[r²SCAN] Mo₅Cr₃ in Im3̄m, No. 229: Poisson's ratio (Voigt–Reuss–Hill average) = 0.302, longitudinal wave speed c_L in a polycrystal = 6.836 km s⁻¹, shear sound speed (polycrystalline) = 3.639 km s⁻¹, elastic Debye temperature θ_D = 500.7 K
[PET-MAD-S 1.6 (machine-learned potential)] HgCs₂F₆ in Fm3̄m, No. 225: cell volume per atom = 21 A^3/atom